crystal & symmetry & method & result \\
\hline
Pd6ZnSi & I4/mmm & r2SCAN & Im ε_inter at ħω = 0.5 eV 47; Im ε_inter at ħω = 0.75 eV 29; Im ε_inter at ħω = 1 eV 26; Im ε_inter at ħω = 1.25 eV 20; Im ε_inter at ħω = 1.5 eV 18; Im ε_inter at ħω = 2 eV 15 \\
Ga₂Ca₄N & I4₁/amd & r2SCAN & Im ε_inter at ħω = 0.5 eV 3.9; Im ε_inter at ħω = 0.75 eV 5.9; Im ε_inter at ħω = 1 eV 9.9; Im ε_inter at ħω = 1.25 eV 15; Im ε_inter at ħω = 1.5 eV 19; Im ε_inter at ħω = 2 eV 16 \\
ordered Mg₀.₈Zn₀.₂Pt₃ & P4/mmm & r2SCAN & Im ε_inter at ħω = 0.5 eV 38; Im ε_inter at ħω = 0.75 eV 32; Im ε_inter at ħω = 1 eV 38; Im ε_inter at ħω = 1.25 eV 37; Im ε_inter at ħω = 1.5 eV 32; Im ε_inter at ħω = 2 eV 24 \\
SrZn2GeSi & I4mm & r2SCAN & Im ε_inter at ħω = 0.5 eV 9.2; Im ε_inter at ħω = 0.75 eV 7.4; Im ε_inter at ħω = 1 eV 8.4; Im ε_inter at ħω = 1.25 eV 11; Im ε_inter at ħω = 1.5 eV 17; Im ε_inter at ħω = 2 eV 24 \\
PbCs₂As₂S₆ & P3̄m1 & r²SCAN+rVV10 & Im ε_inter at ħω = 3 eV 2.3; Im ε_inter at ħω = 5 eV 5.2 \\
Ag₂CuY₃ & P4/mmm & r2SCAN & Im ε_inter at ħω = 0.5 eV 62; Im ε_inter at ħω = 0.75 eV 51; Im ε_inter at ħω = 1 eV 28; Im ε_inter at ħω = 1.25 eV 11; Im ε_inter at ħω = 1.5 eV 6.9; Im ε_inter at ħω = 2 eV 6.1 \\
Zn₂AuLaGe & I4mm & r2SCAN & Im ε_inter at ħω = 3 eV 15; Im ε_inter at ħω = 5 eV 8.0 \\
Zn₂Pd₈P & P4/mmm & r2SCAN & Im ε_inter at ħω = 0.5 eV 79; Im ε_inter at ħω = 0.75 eV 38; Im ε_inter at ħω = 1 eV 31; Im ε_inter at ħω = 1.25 eV 31; Im ε_inter at ħω = 1.5 eV 30; Im ε_inter at ħω = 2 eV 22 \\
Ti₃HfCN₃ & Pm3̄m & r2SCAN & Im ε_inter at ħω = 3 eV 5.1; Im ε_inter at ħω = 5 eV 8.5 \\
AlCu₄Pt₅ & P4/mmm & r2SCAN & Im ε_inter at ħω = 0.5 eV 81; Im ε_inter at ħω = 0.75 eV 46; Im ε_inter at ħω = 1 eV 37; Im ε_inter at ħω = 1.25 eV 35; Im ε_inter at ħω = 1.5 eV 30; Im ε_inter at ħω = 2 eV 21 \\
AlMnPd₂ & P4/mmm & r2SCAN & Im ε_inter at ħω = 3 eV 11; Im ε_inter at ħω = 5 eV 6.5 \\
FeNb₂B₂ & Immm & r2SCAN & Im ε_inter at ħω = 0.5 eV 53; Im ε_inter at ħω = 0.75 eV 43; Im ε_inter at ħω = 1 eV 39; Im ε_inter at ħω = 1.25 eV 33; Im ε_inter at ħω = 1.5 eV 25; Im ε_inter at ħω = 2 eV 20 \\
Al₂AgLaSi & Imm2 & r2SCAN & Im ε_inter at ħω = 0.5 eV 71; Im ε_inter at ħω = 0.75 eV 50; Im ε_inter at ħω = 1 eV 31; Im ε_inter at ħω = 1.25 eV 29; Im ε_inter at ħω = 1.5 eV 28; Im ε_inter at ħω = 2 eV 17 \\
Cs3Sn4Br12 & Im-3m & r²SCAN+rVV10 & Im ε_inter at ħω = 0.5 eV 0.18; Im ε_inter at ħω = 0.75 eV 0.08; Im ε_inter at ħω = 1 eV 0.04; Im ε_inter at ħω = 1.25 eV 0.03; Im ε_inter at ħω = 1.5 eV 0.01; Im ε_inter at ħω = 2 eV 0.27 \\
Ag3InGa3 & P63/mmc & r2SCAN & Im ε_inter at ħω = 0.5 eV 181; Im ε_inter at ħω = 0.75 eV 87; Im ε_inter at ħω = 1 eV 63; Im ε_inter at ħω = 1.25 eV 40; Im ε_inter at ħω = 1.5 eV 26; Im ε_inter at ħω = 2 eV 15 \\
PtPdCaSr & Amm2 & r2SCAN & Im ε_inter at ħω = 3 eV 9.2; Im ε_inter at ħω = 5 eV 5.1 \\